First-principles data

We ran GGA-PBE on CsSnClIBr (space group P4/mmm, no. 123) (uniaxial [100] strain of +2.4%) and found that its mean electron mass is 0.13 electron masses.
We ran HSE06@PBE on Al₂GaInS₆ (space group #146) and found that its calculated band gap is 2.1 eV.
When CaZn3O4 (space group Pm) is calculated with GGA-PBE, the energy of formation is -1.7 eV per atom.
We ran GGA-PBE on BaSrTi$_{2}$O$_{6}$ (space group Amm2, no. 38) (biaxially strained by +4.5% in the (001) plane, cell otherwise fixed) and found that its energy relative to the unstrained cell is 46.83 meV/atom and its mean in-plane stress, positive in tension is 11.68 GPa.